Simulation summary

[r²SCAN0] MgBeHg₂Te₄ (P3m1, No. 156): computed energy band gap = 1.87 eV
[r²SCAN+D3(BJ)] C₁₄H₂₄Si₂ (C2/m, No. 12), under 1.5 GPa pressure: computed energy band gap = 4.69 eV
[vdW-DF2] La₃CuN₃ (P4/mmm, No. 123): computed energy band gap = 0.00 eV
[GAM] In4GaSb2As3 (Cm), -1% biaxial strain in the (100) plane: computed energy band gap = 0.00 eV